DFT results

According to DFT (r2SCAN), AlGeTa in Fdd2 has a mean Bader basin volume (Ta) of 18.0 Å³, a mean Bader basin volume (Al) of 10.3 Å³ and a mean Bader basin volume (Ge) of 19.9 Å³.
According to DFT (r2SCAN), CuHfZn₄ in P4/mmm has a field gradient Vzz (Hf) of 9.86 ×10²¹ V/m², a field gradient's asymmetry (Hf) of 0.00, a quadrupole coupling size (Hf) of 804 MHz, a highest NQR line (Hf) of 172 MHz and a field gradient Vzz (Cu) of -0.03 ×10²¹ V/m².